DFT results

compound & symmetry & theory & theoretical excess of the optical onset over the energy gap [eV] & photon energy hν at the 10 per micron onset of direct absorption [eV] & direct absorption coefficient at 589 nm [per μm] & maximum theoretical PV efficiency for a 0.5-micrometer-thick absorber (direct absorption only) [%] \\
\hline
CaCuScTe3 & Pnma & r2SCAN+rVV10 shifted to the HSE06 gap & 0.43 & 2.20 & 5.2 & 20.7 \\
K2Se3 & Cmc2_1, #36 & r2SCAN+rVV10 shifted to the HSE06 gap & 0.13 & 1.97 & 14 & 26.7 \\
Mo2(PO4)3 & P1 & r2SCAN+U shifted to the HSE06 gap & 0.11 & 1.64 & 8.2 & 29.0 \\
TiCl2 & Pc, #7 & r2SCAN+U+rVV10 shifted to the HSE06 gap & 0.00 & 1.95 & 13 & 24.7 \\
AlVWO6 & P-31c & r2SCAN+U shifted to the HSE06 gap & 0.24 & 3.45 & 0.00 & 5.4 \\
Rb2USnS4 & P2/m, #10 & r2SCAN+rVV10 shifted to the HSE06 gap & 0.45 & 2.57 & 0.34 & 14.7 \\
K10O3I4 & I4/mmm, #139 & r2SCAN+rVV10 shifted to the HSE06 gap & 0.14 & 4.91 & 0.00 & 10.4 \\
AcS2 & P2_1/c, #14 & r2SCAN+rVV10 shifted to the HSE06 gap & 1.32 & 3.09 & 0.00 & 2.4 \\
Ag2In2SiS6 & Cc, #9 & r2SCAN shifted to the HSE06 gap & 0.27 & 3.57 & 0.00 & 13.0 \\
TlICl & I4/mmm, #139 & r2SCAN shifted to the HSE06 gap + spin-orbit coupling & 0.20 & 2.95 & 0.00 & 13.5 \\
Li2BaGeSe2S2 & C2 & r2SCAN shifted to the HSE06 gap & 1.06 & 4.16 & 0.00 & 1.0 \\
Na3HfV2Se6 & C2/m & r2SCAN shifted to the HSE06 gap & 0.05 & 1.36 & 0.34 & 24.2 \\